First-principles data

* K4 La1 Pt1 Si3 in Pmmn: r2SCAN meta-GGA V/N 39.1 Å3/atom
* Bi2 Cd1 Se4 in C2/m: r²SCAN with spin-orbit coupling valence-band-edge spin splitting calculated with r²SCAN 0.000 meV, r2SCAN Rashba coefficient αR at the valence band maximum 0.00 eV Å, r2SCAN spin splitting at the conduction band minimum 0.000 meV, Rashba parameter at the conduction band minimum (r2SCAN) 0.00 eV Å, ΔE_valley (VBM, r2SCAN) 0.000 meV
* Cr1 F6 Mo1 in R-3: r²SCAN+U calculated minimum direct band gap 3.82 eV
* B1 Cl4 I2 W1 in Pmma, transition: Néel: r²SCAN+U+rVV10 fit to orders, mean field MFA antiferromagnetic transition temperature T_N by energy-mapping analysis 828 K
* half-Heusler ErAuSn in F-43m: r²SCAN+rVV10 density ρ 11.08 g/cm³
* In1 Sc1 Se2 in R-3m: r2SCAN meta-GGA first-stage gravimetric selenium release capacity 12.4 %
* Mn2 Na3 S4 in C2/c: r2SCAN meta-GGA V/N 21.1 Å3/atom
* tungsten oxytrichloride in Immm: r²SCAN+rVV10 calculated energy gap 0.55 eV